First-principles data

Si(100)-(2×1):H,OH (one of each per dimer, OH at the same end of every dimer in a row), band of the O-H stretch of OH bonded to Si (one mode per cell) at the reacting site after the step O-H* + HfCl4 → O-HfCl3* + HCl, cell covering 1.2 square nanometres
functional: DFT-PBEsol
remark: the product may have lower forms
mean length of the bonds involved in the stretch: 0.973 Å

α-cristobalite SiO2(101) with 4.9 single silanols per nm², band of the symmetric C-H stretch of CH3 bonded to Si (2 modes per cell) at the reacting site after the step O-H* + SiMe3Cl → O-SiMe2Cl* + CH4, 1.6 nm² cell
functional: r²SCAN+rVV10
remark: the product may have lower forms
mean length of the bonds involved in the stretch: 1.094 Å
Cartesian interatomic force constant along the bond: 30.2 eV/Å²